Calculated properties

Sn2SiGeO8 in Immm was studied in DFT (PBEsol), where its hole mass (harmonic mean over directions) equals 1.335 m_e, its shear modulus (Hill average) equals 115.0 GPa, its Young's modulus (Hill average) equals 294.7 GPa, its highest zone-centre vibration of the computed cell equals 800.4 cm⁻¹ and its energy of mixing from SnGeO4 and SnSiO4 in the Cmmm structure equals 2.635 meV/atom. the InAgTe2 (100) surface in P-42_1m, No. 113 (7.3 Å film) was studied in r²SCAN+D3(BJ), where its electron affinity equals 4.3 eV. A two-dimensional crystal of ZrMo2O8 in P-3m1, No. 164 (1 layer) was studied in PBE0@PBE, where its ionization energy equals 10.4 eV. Within BLYP, a film, in (100) orientation, of ZrO2 (about 9 Å thick, with Ti for the outermost Zr) is found to have an electron affinity of 4.2 eV. Within DFT (PBEsol), tantalum at a substitutional site (Ta_Au) in bcc Au (1 in 32) is found to have a substitution energy of 0.1 eV. CoNiSe4 in P2/m, No. 10 was studied in DFT (PBEsol), where its bulk modulus equals 119 GPa. the CsCl-type ScRu (110) surface (11.2 Å film) was studied in LDA (VWN) (remark: doubtful: it includes the strain energy of another functional's geometry), where its surface energy equals 2.2 J/m². A (010) film of PdIn2 (about 7 Å thick ({100} on the underlying tetragonal axes)) was studied in DFT (r2SCAN), where its theoretical band gap equals 0.0 eV. Within SevenNet-l3i5 (machine-learned potential), gallium at the germanium position (Ga_Ge) in ordered Ge0.1Si0.9 in R3m, No. 160 (1 in 4) is found to have a substitution energy of 0.2 eV. Bismuth at the niobium position (Bi_Nb) (site 3 of 3) in Nb5MoN6 in P-6m2, No. 187 (20% Bi) was studied in revPBE, where its density of states within about 0.4 eV of the Fermi level equals 0.430 states/eV per atom. Within DFT (PBE), arsenic at the silicon position (As_Si) (next to 1 Mo, 5 Si and 4 W) in ordered W0.75Mo0.25Si2 in Cmmm, No. 65 (1 in 24) is found to have a density of states within about 0.4 eV of the Fermi level of 0.161 states/eV per atom. A neutral aluminum-on-phosphorus antisite (Al_P) (site 2 of 6) in InGa4AlP6 in P3m1, No. 156 (36-atom cell, from the pure elements) was studied in DFT (LDA) (remark: doubtful: it includes the strain energy of another functional's geometry), where its formation energy equals 2.5 eV. ordered In0.5Ga0.5S0.5Se0.5 in R3m, No. 160 was studied in revPBE+D3(BJ)+SOC, where its hole mass (harmonic mean over directions) equals 0.248 m_e. Within DFT (LDA), Ir2PdNi3Si3 in Amm2 is found to have a density of states within about 0.4 eV of the Fermi level of 0.474 states/eV per atom. Within PET-OMat-S (machine-learned potential), Cl substituting for Se in a sheet of TiSSe (1 in 12) is found to have a substitution energy of -1.2 eV. Within DFT (PBEsol), ordered NaMgSb0.5P0.5 in Cm, No. 8 is found to have a hole mass (harmonic mean over directions) of 0.372 m_e, a shear modulus (Hill average) of 13.84 GPa, a Young's modulus (Hill average) of 34.45 GPa, a highest zone-centre vibration of the computed cell of 346.9 cm⁻¹, an energy of mixing from NaMgP and NaMgSb in the P63mc structure of 15.03 meV/atom and a Poisson's ratio (Hill average) of 0.245. Within PBE+D3(BJ), gallium at the tungsten position (Ga_W) (next to 3 S and 3 Se) in ordered W0.5Mo0.5S0.5Se1.5 in P3m1, No. 156 (1 in 6) is found to have a substitution energy of 3.8 eV. SrCuSb in P6_3/mmc, No. 194 was studied in DFT (PBE) (remark: doubtful), where its density of states within about 0.2 eV of the Fermi level equals 0.087 states/eV per atom. Experiment gives PbBr2 (PbCl2 type, Pnma) a formation enthalpy of -66.2 kcal/mol, or -0.957 eV/atom (298 K). Within rVV10, PbBr2 in R-3m, No. 166 is found to have a formation energy of -1.2 eV per atom. Within vdW-DF-C09, a neutral oxygen vacancy defect (v_O) (4-fold site) in boehmite (HAlO2) in Cmc2_1, No. 36 (32-atom cell, from the pure elements) (remark: doubtful: it includes the strain energy of another functional's geometry) is found to have a formation energy of 7.3 eV. Within DFT (r2SCAN), the TiMoC2 (11-20) surface in R-3m, No. 166 (4.5 Å film) is found to have a surface energy of 3.2 J/m². Within HSEsol, SnSi5 in P3m1, No. 156 is found to have a theoretical widest gap near the Fermi level of 0.530 eV and a theoretical gap between filled and empty levels of 0.530 eV. Within hybrid DFT (HSE06), a sheet of Pb3SnI8 is found to have an ionization energy of 6.4 eV. Tl3Al2GaSe5Te in Cm, No. 8 was studied in SevenNet-0+D3(BJ) (machine-learned potential), where its bulk modulus equals 24 GPa. the rutile WO2 (110) surface in P4_2/mnm, No. 136 (10.5 Å film) was studied in DFT (r2SCAN), where its density of states within about 0.2 eV of the Fermi level equals 0.353 states/eV per atom. The (11-20) surface of CsLuS2 in R-3m (5.9 Å film) was studied in HSE06@PBE, where its theoretical band gap equals 2.8 eV. the ordered Ge0.125Si0.875 (010) surface in Cmm2, No. 35 (14.2 Å film, hydrogen-capped) was studied in DFT (PBE), where its electron affinity equals 3.9 eV. Within PET-MAD-S 1.6+D3(BJ) (machine-learned potential), SnPtS2Se2 in Pm, No. 6 is found to have a formation energy of -0.5 eV per atom. Within PET-MAD-S 1.6 (machine-learned potential), the TaW (010) surface in Cmmm, No. 65 (11.4 Å film) is found to have a surface energy of 2.9 J/m². Si substituting for N (site 4 of 4) in AlBN2 in R3m (1 in 16) was studied in DFT (PBEsol) (remark: doubtful), where its net spin moment of the cell equals 0.112 μB and its largest spin moment on one atom equals 0.030 μB. ordered Sr0.5Ca1.5PbTiO6 in P-4, No. 81 was studied in MACE-MPA-0 (machine-learned potential), where its highest zone-centre vibration of the computed cell equals 723.5 cm⁻¹. Within DFT (PBEsol), the monoclinic NaOH (010) surface (8.4 Å film) is found to have a theoretical smallest direct gap of 2.775 eV.